Simulation summary

1. a-InGaZnO4 model prepared by cooling at 3 K/ps, Ga atom (with a share of the trapped electrons; neighbours O at 1.84, 1.93 and 2.00 Å; nearest metal Zn at 2.55 Å; 1.54 Å from the defect) at an O vacancy (charge 0; the missing O was bonded to 2 Ga and 2 Zn; nearest metals Ga at 1.5 Å, Zn at 1.8 Å, Zn at 1.9 Å, Ga at 2.4 Å and Zn at 3.5 Å): r²SCAN (remark: such values missed their lab check; a learned potential made the glass) ⁷¹Ga C_Q -18.0 MHz, quadrupolar asymmetry parameter ηQ 0.80